First-principles data

When a C interstitial in elemental silicon (charge +1, spin 1/2, about C2v symmetry, nucleus: Si with 4 Si at 2.35 to 2.36 Å, 7.02 Å from the atom with the most spin, mean of 4 alike) is calculated with HSE06 (remark: the isotropic part lacks core polarization), the ²⁹Si principal hyperfine coupling constant (smallest in magnitude) is -2.77 MHz, the ²⁹Si principal hyperfine coupling constant (intermediate in magnitude) is -2.95 MHz and the largest-magnitude principal value of the ²⁹Si hyperfine tensor is -4.77 MHz.